Relaxed structures from a DFT study of these cases:
- (cyclopentadienyl)tris(dimethylamido)hafnium adsorbed on a full inhibitor layer of benzenethiol (bound by PhSH → C6H5S* + ½ H2; 2.0 per nm²) on bare W(110)
- the reaction HfCp(NMe2)3 → C11H22HfN3* + H* (by C-H scission; HfCp(NMe2)3 = (cyclopentadienyl)tris(dimethylamido)hafnium) at a full inhibitor layer of benzenethiol (bound by PhSH → C6H5S* + ½ H2; 2.0 per nm²) on bare W(110)
- the reaction HfCp(NMe2)3 → Hf(C5H5)(NMe2)2* + NMe2* (HfCp(NMe2)3 = (cyclopentadienyl)tris(dimethylamido)hafnium) at a full inhibitor layer of benzenethiol (bound by PhSH → C6H5S* + ½ H2; 2.0 per nm²) on bare W(110)
- the reaction [C6H5S]* + HfCp(NMe2)3 → NMe2* + [C6H5S]Hf(C5H5)(NMe2)2* (HfCp(NMe2)3 = (cyclopentadienyl)tris(dimethylamido)hafnium) at a full inhibitor layer of benzenethiol (bound by PhSH → C6H5S* + ½ H2; 2.0 per nm²) on bare W(110)
- (cyclopentadienyl)tris(dimethylamido)hafnium adsorbed on a full inhibitor layer of benzenethiol (bound by PhSH → C6H5S* + ½ H2; 2.0 per nm²), less one molecule per cell, on bare W(110)
- the reaction HfCp(NMe2)3 → C11H22HfN3* + H* (by C-H scission; HfCp(NMe2)3 = (cyclopentadienyl)tris(dimethylamido)hafnium) at a full inhibitor layer of benzenethiol (bound by PhSH → C6H5S* + ½ H2; 2.0 per nm²), less one molecule per cell, on bare W(110)

They can include metastable forms and reference structures, such as a clean host or a free molecule. Learned potentials proposed many of the starting structures, and made any amorphous part.

A slab (C29H38HfN3S3W84), relaxed in r2SCAN+rVV10 with the first 42 atoms held:
158
Lattice="12.9382 0 0 -5.9863 11.47 0 0 0 30" pbc="T T F"
W 3.862 0.273 6
W 11.586 0.819 6
W 6.373 1.365 6
W 1.159 1.912 6
W 8.883 2.458 6
W 3.669 3.004 6
W -1.545 3.55 6
W 6.179 4.096 6
W 0.965 4.643 6
W 8.69 5.189 6
W 3.476 5.735 6
W -1.738 6.281 6
W 5.986 6.827 6
W 0.772 7.374 6
W 8.497 7.92 6
W 3.283 8.466 6
W -1.931 9.012 6
W 5.793 9.558 6
W 0.579 10.104 6
W -4.635 10.651 6
W 3.09 11.197 6
W 0 0 8.235
W 7.724 0.546 8.235
W 2.51 1.092 8.235
W 10.235 1.639 8.235
W 5.021 2.185 8.235
W -0.193 2.731 8.235
W 7.531 3.277 8.235
W 2.317 3.823 8.235
W 10.042 4.37 8.235
W 4.828 4.916 8.235
W -0.386 5.462 8.235
W 7.338 6.008 8.235
W 2.124 6.554 8.235
W -3.09 7.101 8.235
W 4.635 7.647 8.235
W -0.579 8.193 8.235
W 7.145 8.739 8.235
W 1.931 9.285 8.235
W -3.283 9.832 8.235
W 4.441 10.378 8.235
W -0.772 10.924 8.235
W 0.774 7.375 10.449
W 3.864 0.255 10.467
W 11.586 0.813 10.488
W 6.36 1.364 10.459
W 1.173 1.921 10.477
W 8.877 2.454 10.489
W 3.679 3.008 10.472
W -1.557 3.53 10.481
W 6.2 4.091 10.46
W 0.954 4.65 10.488
W 8.692 5.206 10.477
W 3.473 5.732 10.459
W -1.726 6.274 10.49
W 5.971 6.823 10.466
W 8.496 7.93 10.474
W 3.278 8.459 10.493
W -1.934 9.009 10.461
W 5.798 9.547 10.459
W 0.576 10.097 10.494
W -4.649 10.665 10.462
W 3.089 11.195 10.467
W 5.007 2.173 12.609
W 7.522 3.256 12.603
W -0.377 5.473 12.593
W 4.673 7.642 12.635
W 7.138 8.722 12.61
W 1.92 9.271 12.636
W -0.795 10.955 12.633
W 6.936 11.45 12.604
W 7.666 0.535 12.734
W 2.475 1.075 12.655
W 10.217 1.609 12.712
W 2.307 3.851 12.691
W 4.887 4.914 12.699
W 7.342 5.972 12.658
W 2.128 6.576 12.732
W -3.061 7.101 12.694
W -0.56 8.203 12.73
W -3.316 9.877 12.713
W 4.457 10.324 12.729
W -0.205 2.728 12.754
W 10.046 4.359 12.756
S 1.57 2.378 14.555
S 11.05 2.985 14.607
S 8.92 5.769 14.568
C 3.968 6.349 14.614
C -1.591 9.714 14.599
C 2.643 10.505 14.629
C 3.961 3.877 14.709
C 10.808 0.184 14.827
C 8.661 1.495 14.831
C 2.513 3.911 14.841
C -3.087 7.311 14.848
C -1.644 7.265 14.847
C -3.783 8.58 14.774
C 7.897 0.279 14.915
C 10.106 1.447 14.859
C 4.712 5.103 14.863
C 1.815 5.172 14.86
C 2.526 6.422 14.91
H 4.535 7.256 14.898
C -0.86 8.471 14.902
H 2.086 9.592 14.91
C -3.033 9.805 14.882
C 4.088 10.419 14.903
H -1.036 10.63 14.879
H 4.446 2.939 14.997
H 11.851 0.192 15.149
H 8.104 8.579 15.085
H 8.19 2.426 15.152
H 0.777 5.142 15.187
H -1.194 6.328 15.169
H 5.627 5.119 15.441
H -3.434 10.643 15.435
H 6.995 0.264 15.515
H 2.148 7.218 15.542
H 0.015 8.506 15.541
H 4.476 9.611 15.51
H 3.981 1.043 15.898
H 0.859 0.357 16.57
C 4.59 0.973 16.789
H 5.595 2.967 16.897
H 0.263 2.677 17.076
C 5.433 1.983 17.314
H 3.445 4.2 17.3
H -1.84 10.385 17.523
C 1.139 0.259 17.634
H -4.11 10.928 17.715
C -1.32 11.322 17.653
C 0.621 2.529 18.108
N 1.647 1.504 18.17
H 4.515 5.263 18.232
H -5.749 11.402 18.173
C 3.569 4.699 18.265
H 2.754 5.435 18.349
C 6.027 1.484 18.5
H 1.001 3.48 18.482
C 5.553 0.172 18.707
H -0.256 2.249 18.712
Hf 3.514 1.754 18.963
H 6.715 2.025 19.133
N 3.531 3.748 19.356
H -0.178 10.995 19.533
C 3.609 4.414 20.638
H 1.263 0.578 20.708
H 4.54 4.993 20.741
N 3.315 0.993 20.841
H 2.776 5.121 20.769
C 2.089 0.47 21.412
H 5.333 1.283 21.371
H 3.565 3.686 21.449
H -3.802 10.874 21.671
C 4.413 0.855 21.775
H -1.375 11.271 22.027
H 1.822 1.003 22.337
H 4.198 1.377 22.719

A slab (C29H38HfN3S3W84), relaxed in r2SCAN+rVV10 with the first 42 atoms held:
158
Lattice="12.9382 0 0 -5.9863 11.47 0 0 0 30" pbc="T T F"
W 3.862 0.273 6
W 11.586 0.819 6
W 6.373 1.365 6
W 1.159 1.912 6
W 8.883 2.458 6
W 3.669 3.004 6
W -1.545 3.55 6
W 6.179 4.096 6
W 0.965 4.643 6
W 8.69 5.189 6
W 3.476 5.735 6
W -1.738 6.281 6
W 5.986 6.827 6
W 0.772 7.374 6
W 8.497 7.92 6
W 3.283 8.466 6
W -1.931 9.012 6
W 5.793 9.558 6
W 0.579 10.104 6
W -4.635 10.651 6
W 3.09 11.197 6
W 0 0 8.235
W 7.724 0.546 8.235
W 2.51 1.092 8.235
W 10.235 1.639 8.235
W 5.021 2.185 8.235
W -0.193 2.731 8.235
W 7.531 3.277 8.235
W 2.317 3.823 8.235
W 10.042 4.37 8.235
W 4.828 4.916 8.235
W -0.386 5.462 8.235
W 7.338 6.008 8.235
W 2.124 6.554 8.235
W -3.09 7.101 8.235
W 4.635 7.647 8.235
W -0.579 8.193 8.235
W 7.145 8.739 8.235
W 1.931 9.285 8.235
W -3.283 9.832 8.235
W 4.441 10.378 8.235
W -0.772 10.924 8.235
W 3.865 0.255 10.467
W 11.586 0.814 10.488
W 6.359 1.364 10.46
W 1.174 1.921 10.477
W 8.877 2.454 10.49
W 3.679 3.008 10.472
W -1.557 3.53 10.48
W 6.201 4.091 10.462
W 0.953 4.65 10.489
W 8.691 5.206 10.477
W 3.474 5.732 10.459
W -1.725 6.274 10.49
W 5.97 6.823 10.467
W 0.774 7.375 10.451
W 8.496 7.93 10.474
W 3.278 8.459 10.494
W -1.935 9.009 10.46
W 5.798 9.546 10.461
W 0.576 10.097 10.494
W -4.65 10.666 10.463
W 3.089 11.195 10.466
W 5.006 2.173 12.609
W 7.523 3.255 12.604
W -0.378 5.473 12.595
W 4.673 7.642 12.636
W 7.139 8.721 12.609
W 1.919 9.272 12.638
W -0.795 10.954 12.634
W 6.935 11.45 12.604
W 7.665 0.533 12.735
W 2.475 1.075 12.655
W 10.217 1.608 12.713
W 2.307 3.851 12.692
W 4.888 4.914 12.703
W 7.343 5.972 12.659
W 2.128 6.575 12.733
W -3.062 7.101 12.696
W -0.561 8.204 12.731
W -3.315 9.877 12.711
W 4.457 10.324 12.728
W -0.205 2.728 12.754
W 10.046 4.36 12.756
S 1.571 2.379 14.556
S 11.048 2.985 14.607
S 8.92 5.768 14.57
C 3.971 6.346 14.617
C -1.593 9.716 14.6
C 2.637 10.509 14.633
C 3.963 3.875 14.715
C 10.804 0.186 14.825
C 8.659 1.499 14.829
C 2.515 3.91 14.841
C -3.089 7.31 14.85
C -1.645 7.266 14.844
C -3.785 8.578 14.773
C 7.893 0.284 14.918
C 10.104 1.45 14.862
C 4.714 5.101 14.867
C 1.817 5.173 14.855
C 2.529 6.421 14.911
H 4.54 7.253 14.9
C -0.862 8.473 14.902
H 2.079 9.596 14.913
C -3.036 9.804 14.88
C 4.083 10.421 14.902
H -1.04 10.633 14.883
H 4.448 2.937 15.005
H 11.847 0.192 15.147
H 8.188 2.432 15.147
H 8.101 8.578 15.081
H 0.78 5.143 15.185
H -1.194 6.33 15.166
H 5.631 5.116 15.442
H -3.439 10.641 15.432
H 6.991 0.271 15.517
H 2.153 7.215 15.546
H 0.011 8.507 15.543
H 4.47 9.613 15.51
H 3.941 1.038 15.926
H 0.807 0.34 16.477
C 4.515 0.96 16.841
H 0.155 2.647 17.022
H 5.516 2.952 17
H 3.348 4.174 17.293
C 5.337 1.966 17.405
C 1.042 0.223 17.55
H -1.948 10.369 17.545
H -4.206 10.895 17.647
C -1.432 11.305 17.701
H -5.867 11.351 18.044
N 1.517 1.46 18.131
C 0.479 2.474 18.061
C 3.415 4.679 18.26
H 4.35 5.263 18.272
H 2.582 5.399 18.302
H 0.832 3.418 18.476
C 5.882 1.459 18.611
H -0.415 2.164 18.625
C 5.396 0.146 18.793
Hf 3.36 1.734 18.977
H 6.545 1.994 19.275
N 3.342 3.731 19.353
H -0.37 10.964 19.624
C 3.351 4.405 20.634
H 1.049 0.69 20.692
H 2.5 5.098 20.724
H 4.266 5.001 20.776
N 3.117 1.005 20.863
C 1.85 0.572 21.422
H 5.134 1.203 21.436
H 3.284 3.68 21.446
H -4.102 10.986 21.731
C 4.181 0.844 21.83
H -1.675 11.262 22.129
H 1.59 1.16 22.315
H 3.971 1.415 22.748

A slab (C29H38HfN3S3W84), relaxed in r2SCAN+rVV10 with the first 42 atoms held:
158
Lattice="12.9382 0 0 -5.9863 11.47 0 0 0 30" pbc="T T F"
W 3.862 0.273 6
W 11.586 0.819 6
W 6.373 1.365 6
W 1.159 1.912 6
W 8.883 2.458 6
W 3.669 3.004 6
W -1.545 3.55 6
W 6.179 4.096 6
W 0.965 4.643 6
W 8.69 5.189 6
W 3.476 5.735 6
W -1.738 6.281 6
W 5.986 6.827 6
W 0.772 7.374 6
W 8.497 7.92 6
W 3.283 8.466 6
W -1.931 9.012 6
W 5.793 9.558 6
W 0.579 10.104 6
W -4.635 10.651 6
W 3.09 11.197 6
W 0 0 8.235
W 7.724 0.546 8.235
W 2.51 1.092 8.235
W 10.235 1.639 8.235
W 5.021 2.185 8.235
W -0.193 2.731 8.235
W 7.531 3.277 8.235
W 2.317 3.823 8.235
W 10.042 4.37 8.235
W 4.828 4.916 8.235
W -0.386 5.462 8.235
W 7.338 6.008 8.235
W 2.124 6.554 8.235
W -3.09 7.101 8.235
W 4.635 7.647 8.235
W -0.579 8.193 8.235
W 7.145 8.739 8.235
W 1.931 9.285 8.235
W -3.283 9.832 8.235
W 4.441 10.378 8.235
W -0.772 10.924 8.235
W 0.773 7.376 10.449
W 3.864 0.256 10.469
W 11.584 0.808 10.494
W 6.357 1.361 10.467
W 1.173 1.916 10.478
W 8.88 2.459 10.484
W 3.676 3.004 10.474
W -1.557 3.529 10.476
W 6.199 4.088 10.465
W 0.953 4.648 10.486
W 8.692 5.209 10.472
W 3.473 5.727 10.456
W -1.726 6.275 10.49
W 5.97 6.822 10.46
W 8.498 7.931 10.476
W 3.273 8.464 10.489
W -1.935 9.008 10.462
W 5.802 9.546 10.456
W 0.574 10.097 10.494
W -4.647 10.663 10.463
W 3.081 11.203 10.472
W 4.978 2.156 12.64
W 7.511 3.276 12.597
W -0.382 5.473 12.591
W 4.687 7.629 12.623
W 7.145 8.712 12.604
W 1.947 9.26 12.639
W -0.792 10.924 12.631
W 6.928 11.451 12.616
W 7.694 0.528 12.745
W 2.472 1.072 12.663
W 10.208 1.616 12.717
W -0.203 2.738 12.743
W 2.307 3.849 12.692
W 4.873 4.925 12.706
W 7.34 5.968 12.655
W 2.123 6.577 12.716
W -3.061 7.094 12.696
W -0.561 8.199 12.735
W -3.318 9.874 12.715
W 4.451 10.3 12.728
W 10.037 4.338 12.752
H 6.613 2 13.681
S 1.547 2.385 14.567
S 11.108 2.96 14.617
S 8.922 5.747 14.559
C 3.976 6.353 14.609
C -1.592 9.696 14.613
C 11.033 0.117 14.736
C 3.928 3.891 14.73
C 2.914 10.33 14.665
C 2.487 3.929 14.844
C 1.798 5.199 14.825
C -1.646 7.248 14.85
C -3.785 8.562 14.763
C 8.11 0.086 14.901
C 8.849 1.323 14.884
C 10.281 1.356 14.867
C 4.699 5.099 14.874
C 2.526 6.444 14.885
C -3.088 7.292 14.853
H 4.552 7.256 14.891
C -0.86 8.452 14.91
C -3.037 9.789 14.884
C 4.354 10.33 14.917
H -1.032 10.613 14.879
H 12.093 0.156 15.023
H 4.401 2.943 15.007
H 2.402 9.402 14.966
H 8.099 8.56 15.068
H 8.353 2.235 15.204
H 0.76 5.186 15.156
H -1.196 6.308 15.165
H 5.625 5.087 15.431
H 4.843 9.52 15.44
H -3.441 10.622 15.444
H 2.148 7.236 15.522
H 0.025 8.482 15.536
H 7.265 0.004 15.575
H 5.423 0.816 15.83
H 6.457 2.293 16.302
C 5.599 1.66 16.489
H 6.914 6.369 16.586
H 2.9 1.267 16.728
H 7.913 4.125 16.719
H 3.423 5.965 17.253
H 2.124 3.65 17.44
H 3.925 0.012 17.457
C 3.603 1.054 17.544
N 4.754 1.952 17.454
C 6.574 6.282 17.627
H 5.633 6.821 17.72
C 7.65 4.148 17.786
N 6.416 4.896 18.015
H 7.56 3.11 18.136
C 3.283 5.4 18.163
C 2.605 4.166 18.259
H 8.496 4.595 18.325
H 7.328 6.781 18.253
H 3.082 1.183 18.491
Hf 5.018 3.668 18.773
C 3.784 5.727 19.448
C 2.679 3.731 19.608
H 4.364 6.601 19.703
H 2.249 2.825 20.01
N 5.971 2.802 20.35
C 3.406 4.698 20.344
H 4.435 1.368 20.506
H 7.598 4.109 20.55
C 5.318 1.716 21.051
C 7.134 3.271 21.07
H 5.987 0.85 21.159
H 7.886 2.476 21.178
H 3.639 4.652 21.397
H 4.994 2.012 22.061
H 6.871 3.608 22.085

A slab (C29H38HfN3S3W84), relaxed in r2SCAN+rVV10 with the first 42 atoms held:
158
Lattice="12.9382 0 0 -5.9863 11.47 0 0 0 30" pbc="T T F"
W 3.862 0.273 6
W 11.586 0.819 6
W 6.373 1.365 6
W 1.159 1.912 6
W 8.883 2.458 6
W 3.669 3.004 6
W -1.545 3.55 6
W 6.179 4.096 6
W 0.965 4.643 6
W 8.69 5.189 6
W 3.476 5.735 6
W -1.738 6.281 6
W 5.986 6.827 6
W 0.772 7.374 6
W 8.497 7.92 6
W 3.283 8.466 6
W -1.931 9.012 6
W 5.793 9.558 6
W 0.579 10.104 6
W -4.635 10.651 6
W 3.09 11.197 6
W 0 0 8.235
W 7.724 0.546 8.235
W 2.51 1.092 8.235
W 10.235 1.639 8.235
W 5.021 2.185 8.235
W -0.193 2.731 8.235
W 7.531 3.277 8.235
W 2.317 3.823 8.235
W 10.042 4.37 8.235
W 4.828 4.916 8.235
W -0.386 5.462 8.235
W 7.338 6.008 8.235
W 2.124 6.554 8.235
W -3.09 7.101 8.235
W 4.635 7.647 8.235
W -0.579 8.193 8.235
W 7.145 8.739 8.235
W 1.931 9.285 8.235
W -3.283 9.832 8.235
W 4.441 10.378 8.235
W -0.772 10.924 8.235
W 0.768 7.373 10.444
W 3.866 0.26 10.473
W 11.59 0.81 10.489
W 6.36 1.366 10.468
W 1.175 1.922 10.481
W 8.887 2.458 10.482
W 3.674 3.006 10.477
W -1.558 3.53 10.478
W 6.198 4.088 10.472
W 0.951 4.649 10.487
W 8.689 5.202 10.482
W 3.472 5.729 10.454
W -1.73 6.276 10.491
W 5.972 6.823 10.458
W 8.498 7.932 10.477
W 3.277 8.462 10.482
W -1.936 9.007 10.465
W 5.804 9.548 10.454
W 0.571 10.094 10.485
W -4.643 10.667 10.464
W 3.089 11.198 10.462
W 7.492 3.274 12.639
W -0.387 5.47 12.592
W 4.68 7.646 12.618
W 7.143 8.72 12.608
W 1.938 9.256 12.623
W -0.779 10.948 12.636
W 6.938 11.454 12.61
W 7.7 0.504 12.7
W 2.489 1.088 12.67
W 10.212 1.611 12.707
W 5.042 2.147 12.653
W -0.208 2.733 12.742
W 2.304 3.852 12.702
W 4.85 4.943 12.69
W 7.331 5.981 12.66
W 2.116 6.582 12.704
W -3.067 7.1 12.706
W -0.564 8.204 12.732
W -3.314 9.883 12.714
W 4.467 10.307 12.722
W 10.026 4.349 12.758
H 6.273 2.752 13.97
S 1.54 2.401 14.578
S 11.075 2.965 14.611
S 8.91 5.759 14.576
C 3.935 6.387 14.587
C -1.586 9.715 14.612
C 2.799 10.397 14.614
C 3.894 3.929 14.745
C 10.937 0.138 14.78
C 8.764 1.387 14.82
C 1.758 5.226 14.812
C -3.783 8.582 14.764
C 8.01 0.158 14.868
C 10.203 1.385 14.857
C 2.454 3.96 14.863
C 4.669 5.139 14.86
C 2.487 6.473 14.87
C -3.093 7.309 14.863
C -1.65 7.264 14.852
H 4.506 7.3 14.85
C -0.859 8.467 14.908
H 2.264 9.474 14.901
C -3.032 9.809 14.883
C 4.238 10.361 14.906
H -1.034 10.638 14.883
H 4.368 2.988 15.018
H 11.988 0.166 15.087
H 8.292 2.318 15.117
H 0.718 5.214 15.138
H 8.101 8.588 15.066
H -1.201 6.325 15.171
H 5.6 5.142 15.414
H -3.431 10.642 15.447
H 7.144 0.081 15.516
H 2.097 7.282 15.478
H 0.023 8.494 15.538
H 4.677 9.547 15.468
H 6.485 1.834 16.056
H 6.873 6.912 16.419
H 7.005 3.583 16.486
C 6.332 2.743 16.623
H 3.641 1.776 16.808
H 5.223 6.979 17.037
H 3.081 6.007 17.111
H 4.994 0.756 17.331
C 6.271 6.964 17.337
C 4.447 1.679 17.545
N 5.337 2.836 17.474
H 8.62 5.782 17.756
H 6.505 7.918 17.833
H 2.293 3.583 17.86
C 3.103 5.633 18.125
N 6.557 5.838 18.216
H 4.003 1.604 18.538
C 2.692 4.337 18.523
C 7.954 5.894 18.623
Hf 5.175 4.495 18.864
H 7.484 3.027 19.115
H 8.186 6.861 19.089
H 8.193 5.113 19.344
C 3.555 6.321 19.273
H 3.948 7.327 19.298
C 2.886 4.224 19.918
C 7.171 2.837 20.147
H 7.062 1.748 20.25
C 3.434 5.447 20.382
H 2.684 3.351 20.52
N 5.927 3.522 20.475
H 7.994 3.158 20.8
H 3.704 5.681 21.4
C 5.539 3.228 21.834
H 5.415 2.145 21.986
H 4.6 3.714 22.088
H 6.302 3.566 22.549

A slab (C29H38HfN3S3W84, net moment 0.7 μB), relaxed in r2SCAN+rVV10 with the first 42 atoms held:
158
Lattice="12.9382 0 0 -5.9863 11.47 0 0 0 30" pbc="T T F"
W 3.862 0.273 6
W 11.586 0.819 6
W 6.373 1.365 6
W 1.159 1.912 6
W 8.883 2.458 6
W 3.669 3.004 6
W -1.545 3.55 6
W 6.179 4.096 6
W 0.965 4.643 6
W 8.69 5.189 6
W 3.476 5.735 6
W -1.738 6.281 6
W 5.986 6.827 6
W 0.772 7.374 6
W 8.497 7.92 6
W 3.283 8.466 6
W -1.931 9.012 6
W 5.793 9.558 6
W 0.579 10.104 6
W -4.635 10.651 6
W 3.09 11.197 6
W 0 0 8.235
W 7.724 0.546 8.235
W 2.51 1.092 8.235
W 10.235 1.639 8.235
W 5.021 2.185 8.235
W -0.193 2.731 8.235
W 7.531 3.277 8.235
W 2.317 3.823 8.235
W 10.042 4.37 8.235
W 4.828 4.916 8.235
W -0.386 5.462 8.235
W 7.338 6.008 8.235
W 2.124 6.554 8.235
W -3.09 7.101 8.235
W 4.635 7.647 8.235
W -0.579 8.193 8.235
W 7.145 8.739 8.235
W 1.931 9.285 8.235
W -3.283 9.832 8.235
W 4.441 10.378 8.235
W -0.772 10.924 8.235
W 0.773 7.375 10.449
W 3.864 0.255 10.469
W 11.583 0.808 10.493
W 6.358 1.362 10.467
W 1.172 1.916 10.477
W 8.88 2.459 10.485
W 3.675 3.004 10.473
W -1.556 3.529 10.476
W 6.2 4.088 10.465
W 0.953 4.648 10.485
W 8.693 5.209 10.472
W 3.474 5.728 10.456
W -1.725 6.276 10.49
W 5.97 6.822 10.461
W 8.498 7.932 10.476
W 3.273 8.464 10.49
W -1.934 9.008 10.462
W 5.801 9.546 10.456
W 0.574 10.098 10.495
W -4.647 10.664 10.462
W 3.082 11.202 10.471
W 4.977 2.158 12.634
W 7.513 3.277 12.597
W -0.381 5.473 12.591
W 4.686 7.63 12.626
W 7.144 8.714 12.604
W 1.942 9.259 12.639
W -0.793 10.927 12.632
W 6.928 11.45 12.615
W 7.692 0.53 12.746
W 2.472 1.072 12.661
W 10.209 1.616 12.717
W -0.202 2.736 12.743
W 2.307 3.849 12.691
W 4.874 4.924 12.709
W 7.339 5.967 12.655
W 2.123 6.575 12.715
W -3.062 7.095 12.696
W -0.561 8.199 12.736
W -3.318 9.876 12.717
W 4.45 10.303 12.727
W 10.038 4.341 12.753
H 6.606 1.996 13.678
S 1.552 2.384 14.564
S 11.103 2.962 14.614
S 8.923 5.749 14.558
C 3.985 6.344 14.613
C -1.59 9.697 14.614
C 11.012 0.124 14.743
C 3.939 3.88 14.742
C 2.886 10.35 14.661
C 2.497 3.923 14.843
C 1.807 5.193 14.823
C -3.783 8.562 14.764
C 8.09 0.108 14.906
C 8.832 1.342 14.887
C 10.265 1.366 14.868
C 4.705 5.091 14.882
C 2.534 6.438 14.882
C -1.644 7.249 14.852
H 4.56 7.247 14.895
C -3.086 7.293 14.853
C -0.858 8.453 14.912
C -3.035 9.79 14.885
C 4.327 10.34 14.915
H -1.034 10.616 14.883
H 12.07 0.159 15.034
H 4.414 2.937 15.036
H 2.369 9.423 14.959
H 8.102 8.559 15.07
H 8.338 2.256 15.206
H 0.769 5.179 15.153
H -1.194 6.309 15.169
H 5.633 5.081 15.436
H 4.804 9.53 15.449
H 2.156 7.228 15.521
H 0.025 8.484 15.539
H -3.432 10.618 15.458
H 7.236 0.033 15.567
H 5.398 0.843 16.051
H 6.484 2.287 16.523
H 6.934 6.413 16.567
H 2.93 1.308 16.726
C 5.587 1.704 16.682
H 7.973 4.187 16.834
H 3.43 6.121 17.275
H 2.079 3.84 17.526
N 4.691 2.082 17.598
C 6.577 6.363 17.606
C 3.511 1.22 17.652
H 5.631 6.899 17.661
H 3.81 0.173 17.771
C 7.679 4.262 17.89
N 6.424 4.993 18.046
C 3.286 5.58 18.198
H 7.316 6.895 18.222
H 7.601 3.246 18.296
C 2.576 4.367 18.328
H 8.499 4.762 18.425
H 2.867 1.491 18.487
Hf 4.985 3.815 18.834
C 3.804 5.926 19.471
C 2.652 3.962 19.686
H 4.407 6.791 19.7
H 2.208 3.075 20.114
N 5.945 2.988 20.429
C 3.408 4.928 20.394
H 4.565 1.4 20.467
H 7.417 4.449 20.727
C 5.36 1.837 21.081
H 6.107 1.047 21.246
C 6.994 3.578 21.229
H 7.809 2.861 21.41
H 3.649 4.901 21.446
H 4.926 2.089 22.062
H 6.625 3.902 22.215

A slab (C29H38HfN3S3W84), relaxed in r2SCAN+rVV10 with the first 42 atoms held:
158
Lattice="12.9382 0 0 -5.9863 11.47 0 0 0 30" pbc="T T F"
W 3.862 0.273 6
W 11.586 0.819 6
W 6.373 1.365 6
W 1.159 1.912 6
W 8.883 2.458 6
W 3.669 3.004 6
W -1.545 3.55 6
W 6.179 4.096 6
W 0.965 4.643 6
W 8.69 5.189 6
W 3.476 5.735 6
W -1.738 6.281 6
W 5.986 6.827 6
W 0.772 7.374 6
W 8.497 7.92 6
W 3.283 8.466 6
W -1.931 9.012 6
W 5.793 9.558 6
W 0.579 10.104 6
W -4.635 10.651 6
W 3.09 11.197 6
W 0 0 8.235
W 7.724 0.546 8.235
W 2.51 1.092 8.235
W 10.235 1.639 8.235
W 5.021 2.185 8.235
W -0.193 2.731 8.235
W 7.531 3.277 8.235
W 2.317 3.823 8.235
W 10.042 4.37 8.235
W 4.828 4.916 8.235
W -0.386 5.462 8.235
W 7.338 6.008 8.235
W 2.124 6.554 8.235
W -3.09 7.101 8.235
W 4.635 7.647 8.235
W -0.579 8.193 8.235
W 7.145 8.739 8.235
W 1.931 9.285 8.235
W -3.283 9.832 8.235
W 4.441 10.378 8.235
W -0.772 10.924 8.235
W 6.361 1.364 10.433
W 6.196 4.095 10.447
W -1.93 9.007 10.448
W 3.097 11.195 10.45
W 3.851 0.259 10.456
W 11.583 0.812 10.455
W 1.174 1.938 10.49
W 8.872 2.461 10.482
W 3.658 3.014 10.497
W -1.54 3.553 10.49
W 0.983 4.651 10.54
W 8.695 5.212 10.475
W 3.471 5.726 10.52
W -1.737 6.287 10.469
W 5.982 6.821 10.457
W 0.787 7.36 10.469
W 8.493 7.939 10.47
W 3.278 8.465 10.477
W 5.791 9.537 10.471
W 0.582 10.093 10.475
W -4.646 10.67 10.456
W 0.002 0.016 12.58
W 5.02 2.167 12.551
W 7.507 3.258 12.608
W -0.321 5.493 12.636
W 7.346 6 12.645
W 7.174 8.764 12.607
W 1.906 9.306 12.598
W -0.799 10.927 12.59
W 7.641 0.543 12.692
W 2.462 1.066 12.7
W 10.213 1.618 12.678
W -0.268 2.708 12.689
W 10.003 4.379 12.733
W 4.896 4.921 12.696
W -3.062 7.119 12.687
W 4.697 7.706 12.743
W -0.543 8.172 12.725
W -3.289 9.876 12.709
W 4.46 10.397 12.712
W 2.25 6.62 12.764
W 2.36 3.723 13.03
S 0.484 4.187 14.444
C 3.229 5.046 14.457
N 2.639 1.988 14.604
S 10.863 2.981 14.649
S 8.945 5.779 14.567
C -1.581 9.726 14.606
C 2.391 10.645 14.575
C 8.418 1.623 14.724
H 4.802 2.149 14.701
C -3.771 8.584 14.747
C 9.865 1.543 14.822
C 4.635 4.929 14.837
C 5.444 6.103 14.835
C -3.073 7.319 14.849
C 3.394 7.49 14.817
H 1.782 9.756 14.81
C 10.555 0.28 14.851
C 7.657 0.413 14.877
H 1.492 6.416 14.862
C -1.635 7.274 14.87
C 4.843 7.422 14.91
C -0.856 8.478 14.899
C -3.025 9.813 14.875
C 3.84 10.517 14.855
H -1.026 10.636 14.888
H 7.96 2.57 15.04
C 2.578 6.269 15.042
H 8.113 8.587 15.053
H 11.576 0.285 15.223
H 0.636 1.686 15.241
H 5.058 4.023 15.233
H 6.458 6.023 15.209
H -1.178 6.343 15.189
H 2.966 8.401 15.189
C 3.909 1.909 15.313
H 6.724 0.418 15.422
H 5.377 8.188 15.463
H 0.03 8.501 15.516
H 4.187 9.753 15.54
H -3.429 10.626 15.461
H 4.066 0.903 15.724
C 1.64 1.733 15.655
H 3.926 2.619 16.148
H 1.855 0.778 16.151
H 1.689 2.525 16.41
H 1.527 9.13 16.614
H 0.095 5.149 17.062
H 6.072 4.458 17.209
Hf 2.742 6.171 17.403
H 0.064 3.457 17.489
C 1.744 8.546 17.492
H 4.461 3.827 17.565
H 6.588 6.751 17.614
C 0.398 4.442 17.839
H -0.155 7.444 17.847
C 5.216 4.541 17.894
N 4.691 5.896 17.92
H 3.816 9.181 17.95
N 1.837 4.474 18.054
C 0.852 7.68 18.161
C 2.953 8.589 18.214
C 5.749 6.796 18.325
H 5.409 7.828 18.366
H 2.004 2.526 18.847
H -0.151 4.682 18.763
H 5.561 4.236 18.893
C 2.202 3.572 19.124
H 6.151 6.524 19.312
C 1.512 7.186 19.311
C 2.813 7.743 19.341
H 3.258 3.661 19.377
H 1.619 3.78 20.034
H 1.103 6.492 20.031
H 3.567 7.547 20.087
